r²SCAN+U run on CuMn2O4 (Imma) finished: log moment slope with log volume = 0.62, hydrostatic bulk modulus = 164 GPa [observed: CuMn2O4 (Fd-3m): bulk modulus = 198 GPa]
r²SCAN run on ruthenium iridium oxide Ru₇IrO₁₆ (Immm) finished: log moment slope with log volume = 4.39, hydrostatic bulk modulus = 261 GPa
r²SCAN run on Co₃Ni intermetallic (P2₁/m) finished: log moment slope with log volume = 0.58, hydrostatic bulk modulus = 223 GPa
r²SCAN run on CaLa₂Co₄Ga₂ intermetallic (C2/m) finished: log moment slope with log volume = 1.12, hydrostatic bulk modulus = 72.1 GPa
r²SCAN run on nickel niobium sulfide NiNb₄S₈ (P6₃/mmc) finished: log moment slope with log volume = 1.18, hydrostatic bulk modulus = 74.6 GPa
r²SCAN run on magnesium chromium boride MgCrB₄ (I4̄m2) finished: log moment slope with log volume = 3.33, hydrostatic bulk modulus = 196 GPa
r²SCAN run on Ti₂RhPt₉ intermetallic (P4/mmm) finished: log moment slope with log volume = 7.19, hydrostatic bulk modulus = 254 GPa
r²SCAN run on skutterudite Fe₄PrSb₁₂ (remark: 4f moments left out) finished: log moment slope with log volume = 5.33, hydrostatic bulk modulus = 75.9 GPa